Calculated properties

r2SCAN predicts that a Ga atom (bonded to 3 O and 2 H; to 4 O without the defect; 1.69 Å from the defect) at an O vacancy holding two H (charge 0; as two H on metals; the missing O was bonded to 2 Ga and 1 Zn; nearest metals Ga at 1.7 Å, Ga at 1.9 Å, Zn at 2.0 Å, Zn at 3.8 Å and In at 3.9 Å) in non-crystalline InGaZnO4 (remark: such values missed their lab check; a learned potential made the glass) has a ⁷¹Ga NMR quadrupolar coupling parameter C_Q of 20.2 MHz and an EFG asymmetry parameter η of 0.44.